formula	symmetry	functional	volume [Å³ per atom]
ordered PbSe0.25Te0.75	P4/mmm	r2SCAN	34